We ran VASP (PBEsol) on Al-doped 4H-SiC (10^20.7 cm⁻³) grown at 2200 °C with an anion share of 1 and found that its log10 of the p-type carrier density in 1/cm³ is 20.70, its log₁₀ of the concentration of compensating charges in cm⁻³ is 17.66 and its chemical-potential supersaturation is -0.00406 eV.
When SnSe, doped with 10^18.68 cm⁻³ Na, grown at 340 °C with anion share 1 is calculated with VASP (PBEsol with hybrid band edges), the log10 of the p-type carrier density in 1/cm³ is 18.70, the log₁₀ of the concentration of compensating charges in cm⁻³ is 12.01 and the chemical-potential supersaturation is -0.228 eV.
When SnS, doped with 10^20.03 cm⁻³ Tl, grown at 700 °C with anion share 1 is calculated with HSE (33% exact exchange) defect energies in mass action, the log10 of the p-type carrier density in 1/cm³ is 20.07 and the log₁₀ of the concentration of compensating charges in cm⁻³ is 17.38.
We ran VASP (PBEsol) on AlAs, doped with 10^17.2 cm⁻³ Be, grown at 900 °C with anion share 0.1 and found that its log10 of the p-type carrier density in 1/cm³ is 17.15, its log₁₀ of the solute saturation concentration in cm⁻³ is 19.15 and its chemical-potential supersaturation is -0.587 eV.
We ran VASP (PBEsol with hybrid band edges) on GaAs with Be impurities at 10^20 cm⁻³, grown at 900 °C under conditions corresponding to 0.65 on a scale from anion-poor (0) to anion-rich (1) and found that its log10 of the p-type carrier density in 1/cm³ is 19.99, its acceptor ionisation energy is 0.0202 eV and its chemical-potential supersaturation is -0.163 eV.
We ran HSE (33% exact exchange) defect energies in mass action on GaP incorporating 40% GaAs and 10^19.24 beryllium atoms per cm³, grown at 1000 °C with anion share 0.65 under a hydrogen pressure of 10^−2 bar and subsequently heat-treated at 500 °C and found that its log10 of the p-type carrier density in 1/cm³ is 19.24 and its chemical-potential supersaturation is -0.143 eV.
When GaP, doped with 10^19.7 cm⁻³ Zn, grown at 1000 °C with anion share 0.6 is calculated with VASP (PBEsol with hybrid band edges), the log10 of the p-type carrier density in 1/cm³ is 19.45, the log₁₀ of the concentration of compensating charges in cm⁻³ is 19 and the chemical-potential supersaturation is -0.0347 eV.
We ran our DFT code (r2SCAN) on MoSe₂ with Nb impurities at 10^20.7 cm⁻³, grown at 800 °C under conditions corresponding to 0.6 on a scale from anion-poor (0) to anion-rich (1) and found that its log10 of the p-type carrier density in 1/cm³ is 20.70, its acceptor ionisation energy is 0.0840 eV, its log₁₀ of the solute saturation concentration in cm⁻³ is 20.76 and its chemical-potential supersaturation is -0.0330 eV.
When the 3C polytype of SiC containing 10^17.5 Al dopant atoms/cm³ after 1800 °C growth in a 10^−1 bar hydrogen ambient with anion share 0.5 followed by annealing at 1200 °C is calculated with VASP (PBEsol with hybrid band edges) (remark: hydrogen from H2 or its compound with the anion, whichever gives it the lower chemical potential), the log10 of the p-type carrier density in 1/cm³ is 17.45, the acceptor ionisation energy is 0.0839 eV and the chemical-potential supersaturation is -1.13 eV.
We ran HSE (25% exact exchange in Si, 33% in Ge) defect energies in mass action on as-grown Si:Ga (Ga concentration 10^19.4 cm⁻³, growth at 1000 °C) and found that its log10 of the p-type carrier density in 1/cm³ is 19.40.
When SnO with Na impurities at 10^17 cm⁻³, grown at 400 °C under conditions corresponding to 1 on a scale from anion-poor (0) to anion-rich (1) is calculated with our DFT code (r2SCAN), the log10 of the p-type carrier density in 1/cm³ is 19.35 and the chemical-potential supersaturation is -0.387 eV.
We ran VASP (PBEsol) on a crystal of GaAs with zinc doping of 10^19.25 per cm³, thermally annealed at 475 °C following 875 °C growth at anion share 0.5 under hydrogen at 10^−1 bar and found that its log10 of the p-type carrier density in 1/cm³ is 19.25, its log₁₀ of the concentration of compensating charges in cm⁻³ is 14.31, its log₁₀ of the solute saturation concentration in cm⁻³ is 20.70 and its chemical-potential supersaturation is -0.753 eV.
We ran our DFT code (r2SCAN) on CdTe with Li impurities at 10^18.3 cm⁻³, grown at 1000 °C under conditions corresponding to 0 on a scale from anion-poor (0) to anion-rich (1) and found that its log10 of the p-type carrier density in 1/cm³ is 17.74, its log₁₀ of the concentration of compensating charges in cm⁻³ is 17.8, its log₁₀ of the solute saturation concentration in cm⁻³ is 21.39 and its chemical-potential supersaturation is -0.665 eV.
We ran our DFT code (r2SCAN) on Mg-doped CuGaO₂ (10^20.48 cm⁻³) grown at 800 °C with an anion share of 0.25 and a Cu share of 0.5 and found that its log10 of the p-type carrier density in 1/cm³ is 19.00 and its log₁₀ of the concentration of compensating charges in cm⁻³ is 12.84.
We ran HSE (33% exact exchange) defect energies in mass action on GaSb, doped with 10^20.1 cm⁻³ Zn, grown at 500 °C with anion share 0.7 and found that its log10 of the p-type carrier density in 1/cm³ is 20.10, its log₁₀ of the solute saturation concentration in cm⁻³ is 20.38 and its chemical-potential supersaturation is -0.157 eV.
We ran VASP (PBEsol with hybrid band edges) on SiGe alloy (Ge content: 30%, Ga concentration: 10^18/cm³, growth: 650 °C in 10^−2 bar hydrogen, post-growth anneal: 375 °C) and found that its log10 of the p-type carrier density in 1/cm³ is 17.89, its acceptor ionisation energy is 0.0326 eV, its log₁₀ of the solute saturation concentration in cm⁻³ is 19.37 and its chemical-potential supersaturation is -0.466 eV.